According to PET-OMat-S (machine-learned potential), a neutral P vacancy (site 1 of 3) in Al2PAs in Pm (24-atom cell, from the pure elements) has a ΔEf of 3.90 eV.
According to r²SCAN, a neutral Vac_{Ge} center in GeSi₂C₂Sn in #8 (36-atom cell, μi = μi(pure element)) has a ΔEf of 1.39 eV.
At the r2SCAN+rVV10 level, a neutral Bᵢ center in boron nitride (BN) in #187 (supercell of 36 atoms, under boron-rich conditions) shows a ΔEf of 6.27 eV.
At the r²SCAN level, a neutral Vac_{O} center (site 2 of 2) in silica (SiO₂) in #182 (supercell of 36 atoms, under oxygen-rich conditions) (remark: doubtful: it includes the strain energy of another functional's geometry) shows a ΔEf of 6.02 eV.
At the PET-OMat-S (machine-learned potential) level, a neutral Vac_{Ga} center in corundum-type gallium oxide (supercell of 40 atoms, under gallium-rich conditions) shows a ΔEf of 8.56 eV.
At the r²SCAN level, a neutral Ru-on-P antisite in EuRu4P12 in Im-3 (34-atom cell, from the pure elements) (remark: doubtful: it includes the strain energy of another functional's geometry) shows a ΔEf of 3.10 eV.
According to r²SCAN, a neutral Cuᵢ center in SnCSi₆ in #111 (32-atom cell, μi = μi(pure element)) (remark: doubtful: it includes the strain energy of another functional's geometry) has a ΔEf of 0.39 eV.
At the PBEsol level, a neutral Al_{Ta} center in TaAl in #123 (supercell of 32 atoms, under tantalum-rich conditions) shows a ΔEf of 0.58 eV.
At the PBE level, a neutral Vac_{As} center (site 2 of 4) in GaAl₄PAs₄ in #160 (40-atom cell, μi = μi(pure element)) (remark: doubtful) shows a ΔEf of 3.02 eV.
According to PBEsol, a neutral Vac_{Se} center (site 3 of 3) in beta-gallium(III) selenide in #9 (supercell of 30 atoms, under selenium-rich conditions) (remark: doubtful: it includes the strain energy of another functional's geometry) has a ΔEf of 2.67 eV.
According to r²SCAN, a neutral Vac_{O} center (4-fold site) in Hf₃TiO₈ in #121 (24-atom cell, μi = μi(pure element)) (remark: doubtful: it includes the strain energy of another functional's geometry) has a ΔEf of 6.04 eV.
At the PBE+D4 level, a neutral Vac_{Ga} center (site 1 of 3) in In₅Ga₃Se₅S₃ in #1 (32-atom cell, μi = μi(pure element)) (remark: doubtful: it includes the strain energy of another functional's geometry) shows a ΔEf of 2.57 eV.
At the r²SCAN level, a neutral N vacancy (site 3 of 6) in InAl2N3 in P3m1 (48-atom cell, from the pure elements) shows a ΔEf of 1.77 eV.
At the PBEsol level, a neutral Ga vacancy (site 4 of 5) in InGa5N6 in P1 (24-atom cell, from the pure elements) (remark: doubtful: it relaxed to a cell whose proportions differ from the given one's by over 8%) shows a ΔEf of 7.40 eV.
According to PBE, a neutral Vac_{In} center (next to 1 As and 3 P) in In₃P₂As in #156 (24-atom cell, μi = μi(pure element)) (remark: doubtful: it includes the strain energy of another functional's geometry) has a ΔEf of 3.42 eV.
At the r²SCAN level, a neutral Vac_{As} center (site 4 of 6) in Zr₂As₃P in #6 (24-atom cell, μi = μi(pure element)) (remark: doubtful: it includes the strain energy of another functional's geometry) shows a ΔEf of 2.58 eV.
According to SevenNet-l3i5 (machine-learned potential), a neutral Tiᵢ center in pentatitanium trisilicide (Ti₅Si₃) in #193 (supercell of 32 atoms, under silicon-rich conditions) has a ΔEf of 3.27 eV.
At the MACE-MPA-0 (machine-learned potential) level, a neutral Si_{Hf} center (site 2 of 3) in HfSiC₂ in #156 (36-atom cell, μi = μi(pure element)) shows a ΔEf of 0.47 eV.
According to PBE, a neutral Vac_{Mo} center in rutile molybdenum dioxide (supercell of 24 atoms, under oxygen-rich conditions) (remark: doubtful) has a ΔEf of -4.78 eV.
At the PBEsol level, a neutral Ti vacancy (site 6 of 8) in Ti2SiGe in Pm (32-atom cell, from the pure elements) shows a ΔEf of 1.84 eV.
According to PET-MAD-S 1.6 (machine-learned potential), a neutral Zr-on-Ta antisite in Zr2TaC3 in P-3m1 (24-atom cell, from the pure elements) has a ΔEf of -0.51 eV.
According to LDA, a neutral Vac_{O} center in MgZnO₂ in #166 (28-atom cell, μi = μi(pure element)) has a ΔEf of 5.77 eV.
At the PBEsol level, a neutral Sn_{Ge} center in SnGe in #51 (supercell of 32 atoms, under germanium-rich conditions) (remark: doubtful: it includes the strain energy of another functional's geometry) shows a ΔEf of -0.13 eV.
According to LDA, a neutral Vac_{Re} center in ReRuB₄ in #187 (24-atom cell, μi = μi(pure element)) (remark: doubtful: it includes the strain energy of another functional's geometry) has a ΔEf of 6.49 eV.